Computed values

crystal & symmetry & method & result \\
\hline
Y$_{2}$GeTaN$_{5}$ & Cmc2$_{1}$ & r²SCAN & number of electrons in occupied 5d states per Ta atom 2.7; VBM-referenced center of mass of the occupied Ta 5d partial DOS -3.72 eV; number of electrons in occupied 2p states per N atom 4.2; VBM-referenced center of mass of the occupied N 2p partial DOS -2.75 eV \\
MgAlBO4 & Pnma & r²SCAN & number of electrons in occupied 3p states per Al atom 0.7; VBM-referenced center of mass of the occupied Al 3p partial DOS -3.77 eV; number of electrons in occupied 2p states per B atom 1.0; VBM-referenced center of mass of the occupied B 2p partial DOS -4.64 eV; number of electrons in occupied 2p states per O atom 5.1; VBM-referenced center of mass of the occupied O 2p partial DOS -2.57 eV \\
BiFe(SeO3)3 & P212121 & r²SCAN+U & number of electrons in occupied 4p states per Se atom 2.1; VBM-referenced center of mass of the occupied Se 4p partial DOS -4.70 eV; number of electrons in occupied 2p states per O atom 4.9; VBM-referenced center of mass of the occupied O 2p partial DOS -2.69 eV \\
La2ZnNiO6 & R-3 & r²SCAN+U & number of electrons in occupied 3d states per Ni atom 8.0; VBM-referenced center of mass of the occupied Ni 3d partial DOS -3.51 eV; number of electrons in occupied 2p states per O atom 4.9; VBM-referenced center of mass of the occupied O 2p partial DOS -2.23 eV \\
NaGaGe$_{2}$O$_{6}$ & C2/c & r²SCAN & number of electrons in occupied 4p states per Ge atom 1.0; VBM-referenced center of mass of the occupied Ge 4p partial DOS -3.98 eV; number of electrons in occupied 2p states per O atom 5.0; VBM-referenced center of mass of the occupied O 2p partial DOS -2.19 eV \\
Zr$_{2}$NiPtSn$_{2}$ & Pm & r²SCAN & number of electrons in occupied 5s states per Sn atom 1.4; VBM-referenced center of mass of the occupied Sn 5s partial DOS -7.70 eV; number of electrons in occupied 5p states per Sn atom 3.1; VBM-referenced center of mass of the occupied Sn 5p partial DOS -2.59 eV \\
Co3PdSb8 & P2/m & r²SCAN & number of electrons in occupied 3d states per Co atom 8.0; DOS-weighted average of E − E$_{F}$ over occupied Co 3d states -1.63 eV; number of electrons in occupied 4d states per Pd atom 9.2; DOS-weighted average of E − E$_{F}$ over occupied Pd 4d states -3.99 eV; number of electrons in occupied 5s states per Sb atom 1.7; DOS-weighted average of E − E$_{F}$ over occupied Sb 5s states -9.34 eV \\
Hf$_{4}$ZrGa & C2/m & r²SCAN & number of electrons in occupied 4p states per Ga atom 2.5; DOS-weighted average of E − E$_{F}$ over occupied Ga 4p states -2.52 eV \\
UOTe & P4/nmm & r²SCAN & number of electrons in occupied 5s states per Te atom 1.7; DOS-weighted average of E − E$_{F}$ over occupied Te 5s states -10.70 eV; number of electrons in occupied 5p states per Te atom 4.2; DOS-weighted average of E − E$_{F}$ over occupied Te 5p states -2.22 eV \\
K$_{4}$V$_{2}$O$_{5}$Se$_{2}$ & C2/m & r²SCAN & number of electrons in occupied 4p states per Se atom 4.9; VBM-referenced center of mass of the occupied Se 4p partial DOS -1.26 eV \\
Sc$_{2}$PdAgGa$_{4}$ & Amm2 & r²SCAN & number of electrons in occupied 3d states per Sc atom 1.8; DOS-weighted average of E − E$_{F}$ over occupied Sc 3d states -1.94 eV; number of electrons in occupied 4d states per Pd atom 9.2; DOS-weighted average of E − E$_{F}$ over occupied Pd 4d states -3.79 eV; number of electrons in occupied 4d states per Ag atom 9.6; DOS-weighted average of E − E$_{F}$ over occupied Ag 4d states -5.97 eV \\
Na2HgGeO4 & Pmn21 & r²SCAN & number of electrons in occupied 2p states per O atom 5.1; VBM-referenced center of mass of the occupied O 2p partial DOS -1.63 eV \\
Ag$_{3}$Zn & C2/m & r²SCAN & number of electrons in occupied 4d states per Ag atom 9.9; DOS-weighted average of E − E$_{F}$ over occupied Ag 4d states -5.00 eV; number of electrons in occupied 3d states per Zn atom 10; DOS-weighted average of E − E$_{F}$ over occupied Zn 3d states -7.68 eV \\
AgPb$_{2}$IrO$_{6}$ & R3 & r²SCAN & number of electrons in occupied 5d states per Ir atom 6.3; DOS-weighted average of E − E$_{F}$ over occupied Ir 5d states -4.56 eV; number of electrons in occupied 2p states per O atom 4.9; DOS-weighted average of E − E$_{F}$ over occupied O 2p states -3.87 eV \\
LaNiAl$_{3}$ & I4mm & r²SCAN & number of electrons in occupied 5d states per La atom 2.3; DOS-weighted average of E − E$_{F}$ over occupied La 5d states -2.01 eV; number of electrons in occupied 4f states per La atom 0.1; DOS-weighted average of E − E$_{F}$ over occupied La 4f states -1.47 eV; number of electrons in occupied 3d states per Ni atom 8.9; DOS-weighted average of E − E$_{F}$ over occupied Ni 3d states -1.78 eV \\
C$_{7}$H$_{5}$Br$_{2}$O$_{2}$Re & P2$_{1}$/m & r²SCAN+rVV10 & number of electrons in occupied 5d states per Re atom 5.5; VBM-referenced center of mass of the occupied Re 5d partial DOS -3.12 eV; number of electrons in occupied 1s states per H atom 0.6; VBM-referenced center of mass of the occupied H 1s partial DOS -6.90 eV; number of electrons in occupied 2p states per C atom 2.6; VBM-referenced center of mass of the occupied C 2p partial DOS -5.75 eV \\
La$_{2}$Sn$_{3}$Bi$_{3}$ & Pmmm & r²SCAN+rVV10 & number of electrons in occupied 5d states per La atom 2.2; DOS-weighted average of E − E$_{F}$ over occupied La 5d states -2.89 eV; number of electrons in occupied 4f states per La atom 0.2; DOS-weighted average of E − E$_{F}$ over occupied La 4f states -1.12 eV; number of electrons in occupied 5s states per Sn atom 1.6; DOS-weighted average of E − E$_{F}$ over occupied Sn 5s states -6.96 eV \\
ScCr$_{2}$B$_{6}$ & P6/mmm & r²SCAN & number of electrons in occupied 3d states per Sc atom 2.0; DOS-weighted average of E − E$_{F}$ over occupied Sc 3d states -3.85 eV; number of electrons in occupied 3d states per Cr atom 5.0; DOS-weighted average of E − E$_{F}$ over occupied Cr 3d states -2.58 eV; number of electrons in occupied 2p states per B atom 2.6; DOS-weighted average of E − E$_{F}$ over occupied B 2p states -5.21 eV \\
ZrMoMn & Imma & r²SCAN & number of electrons in occupied 4d states per Zr atom 3.0; DOS-weighted average of E − E$_{F}$ over occupied Zr 4d states -1.83 eV; number of electrons in occupied 4d states per Mo atom 5.4; DOS-weighted average of E − E$_{F}$ over occupied Mo 4d states -2.31 eV; number of electrons in occupied 3d states per Mn atom 5.7; DOS-weighted average of E − E$_{F}$ over occupied Mn 3d states -2.32 eV \\
RbAgB2Br8 & R-3 & r²SCAN+rVV10 & number of electrons in occupied 4p states per Rb atom 6.0; VBM-referenced center of mass of the occupied Rb 4p partial DOS -9.61 eV; number of electrons in occupied 4d states per Ag atom 9.9; VBM-referenced center of mass of the occupied Ag 4d partial DOS -2.02 eV; number of electrons in occupied 2p states per B atom 2.2; number of electrons in occupied 4p states per Br atom 5.2 \\
RbOsHBr$_{6}$ & P1 & r²SCAN+rVV10 & number of electrons in occupied 4p states per Rb atom 6.0; VBM-referenced center of mass of the occupied Rb 4p partial DOS -10.43 eV; number of electrons in occupied 5d states per Os atom 6.3; VBM-referenced center of mass of the occupied Os 5d partial DOS -3.13 eV; number of electrons in occupied 1s states per H atom 0.6; VBM-referenced center of mass of the occupied H 1s partial DOS -6.74 eV \\
BaAl$_{3}$Ge$_{2}$ & C2/m & r²SCAN & number of electrons in occupied 5p states per Ba atom 5.9; DOS-weighted average of E − E$_{F}$ over occupied Ba 5p states -14.25 eV; number of electrons in occupied 3p states per Al atom 2.0; DOS-weighted average of E − E$_{F}$ over occupied Al 3p states -4.32 eV; number of electrons in occupied 4s states per Ge atom 1.4; DOS-weighted average of E − E$_{F}$ over occupied Ge 4s states -8.58 eV \\
CsNp3O9 & P-1 & r²SCAN+U & number of electrons in occupied 5p states per Cs atom 5.9; VBM-referenced center of mass of the occupied Cs 5p partial DOS -7.53 eV; number of electrons in occupied 6d states per Np atom 1.6; VBM-referenced center of mass of the occupied Np 6d partial DOS -3.92 eV; number of electrons in occupied 5f states per Np atom 3.6; VBM-referenced center of mass of the occupied Np 5f partial DOS -2.06 eV \\
Sr$_{2}$H$_{3}$I & P$\bar{3}$m1 & r²SCAN & number of electrons in occupied 1s states per H atom 1.7; VBM-referenced center of mass of the occupied H 1s partial DOS -2.72 eV; number of electrons in occupied 5p states per I atom 5.7; VBM-referenced center of mass of the occupied I 5p partial DOS -3.61 eV \\